Calculated properties

HfMg3Zr12 (P4/mmm) | r²SCAN | free-carrier plasma energy without interband screening: 2.46 eV | smallest principal value of unscreened ħω_p: 2.06 eV | lowest plasmon energy ħω_pl: 15.88 eV | LSPR quality factor −ε′/ε″ (λ = 633 nm): 0.27 | αs (opaque sample): 36 % | VLT (10 nm film): 23 %
CoFeLi4O6 (P1) | r²SCAN+U shifted to the HSE06 gap | calculated absorption onset energy minus bandgap: 0.13 eV | direct optical absorption onset E_onset at 10 μm⁻¹: 2.65 eV | absorption coefficient at 589 nm from direct transitions: 0.63 per μm | maximum theoretical PV efficiency for a 0.5-micrometer-thick absorber (direct absorption only): 18.2 %
C24H16Cd2N14O6 (P-1) | r²SCAN+rVV10 shifted to the HSE06 gap | refractive index at 589 nm in a direction 41° from the a axis: 1.63 | refractive index at 589 nm at 23° to the c axis: 2.06 | RI at 589 nm (vibration direction 43° from b): 2.22
Ga2Nd (P6/mmm) | r²SCAN | Re(ε) at 633 nm: 11 | Im(ε) at 633 nm: 8.5
C6H16I2N2Pd (C2/c) | r²SCAN+rVV10 | me* at 12° from [101]: 0.82 m0 | electron effective mass along the b axis: 1.2 m0 | me* at 4° from [10−1]: 12 m0
Ag4Ca2In5 (Immm) | r²SCAN | dNN(Ag–In): 2.77 angstrom | dNN(Ca–Ag): 3.06 angstrom
C17H18O2 (P2_1) | HSE | calculated bandgap energy: 4.42 eV
C9H7FeO4 (P-1), 57Fe Mössbauer spectrum | r²SCAN+rVV10 | Fe isomer shift relative to α-Fe: 0.05 mm/s | Mössbauer quadrupole splitting of iron: 1.69 mm/s | electric field gradient Vzz at Fe: 8.92 ×10²¹ V/m² | ηQ(Fe): 0.93
Ba3Bi2Pd4Sb2 (P-3m1), 121Sb Mössbauer spectrum | r²SCAN+rVV10 | antimony isomer shift referenced to InSb: 1.40 mm/s | eQV_zz(Sb): 6.59 mm/s | electric field gradient Vzz at Sb: -15.0 ×10²¹ V/m² | ηQ(Sb): 0.00
Fr3RbS2 (P-4m2) | r²SCAN+rVV10 | electric field gradient Vzz at Rb: 0.62 ×10²¹ V/m² | ηQ(Rb): 0.00 | size of the Rb NMR quadrupolar coupling CQ: 2.00 MHz | highest Rb NQR frequency: 1.00 MHz | electric field gradient Vzz at S: 1.01 ×10²¹ V/m² | ηQ(S): 0.98
AuInAl (P4/nmm) | r²SCAN | free-carrier plasma energy without interband screening: 7.36 eV | smallest principal value of unscreened ħω_p: 6.90 eV | lowest plasmon energy ħω_pl: 11.36 eV | LSPR quality factor −ε′/ε″ (λ = 633 nm): 0.11 | αs (opaque sample): 30 % | VLT (10 nm film): 28 %
Ca2NiP2 (C2/m) | r²SCAN | Bader partial charge averaged over Ca sites: 1.41 e | Bader partial charge averaged over Ni sites: -0.31 e | Bader partial charge averaged over P sites: -1.25 e
Ni2Si3Ti3 (Cmcm) | r²SCAN | elastic stiffness C11: 279 GPa | elastic stiffness C12: 156 GPa | elastic stiffness C13: 96.0 GPa | elastic stiffness C22: 241 GPa | elastic stiffness C23: 120 GPa | elastic stiffness C33: 321 GPa
double perovskite La2NaO6Os | r²SCAN | magnetic moment: 0.00 μB/atom
Mn4Ta5Ti (P4/mmm) | r²SCAN | compression modulus: 225 GPa
AuGa4S7 (Pmn2_1) | r²SCAN+rVV10 | magnetic moment: 0.00 μB/atom
ordered ScRhGa0.5Al1.5 (Cm) | r²SCAN | reflectance at a wavelength of 450 nm: 46 % | reflectance at a wavelength of 550 nm: 51 % | reflectance at a wavelength of 633 nm: 56 % | reflectance at a wavelength of 650 nm: 57 %
AgMgScY (F-43m) | r²SCAN | dNN(Sc–Mg): 3.12 angstrom | dNN(Y–Ag): 3.12 angstrom
dimorphite (As4S3) | r²SCAN+rVV10 shifted to the HSE06 gap | refractive index at 589 nm for light polarized along a: 2.78 | n (E ∥ b, λ = 589 nm): 2.76 | n (E ∥ c, λ = 589 nm): 2.82
B2NiO6Sn (R-3) | r²SCAN+U | electric field gradient Vzz at Ni: -0.49 ×10²¹ V/m² | ηQ(Ni): 0.00 | size of the Ni NMR quadrupolar coupling CQ: 1.92 MHz | highest Ni NQR frequency: 0.958 MHz | electric field gradient Vzz at Sn: -2.72 ×10²¹ V/m² | ηQ(Sn): 0.00
La2Pd4GaSn (P-3m1) | r²SCAN | wavelength at the reflectance minimum: 540 nm | reflectance at the dip minimum: 33 %
Fe2InNb (P4/mmm) | r²SCAN | imaginary part of the interband dielectric function at 0.5 eV: 38 | imaginary part of the interband dielectric function at 0.75 eV: 39 | imaginary part of the interband dielectric function at 1 eV: 41 | imaginary part of the interband dielectric function at 1.25 eV: 36 | imaginary part of the interband dielectric function at 1.5 eV: 34 | imaginary part of the interband dielectric function at 2 eV: 30
Sr3Sc2Bi4 (C2/m) | r²SCAN+rVV10 | number of 3d electrons per scandium atom in filled states: 1.7 | occupied Sc 3d band center relative to the valence band maximum: -1.46 eV | number of 6s electrons per bismuth atom in filled states: 1.8 | occupied Bi 6s band center relative to the valence band maximum: -10.18 eV | number of 6p electrons per bismuth atom in filled states: 4.5 | occupied Bi 6p band center relative to the valence band maximum: -1.59 eV
C14H24Cl2N4O10 (P-1) | HSE | calculated Eg^dir: 5.23 eV | calculated SOC-corrected band gap: 5.23 eV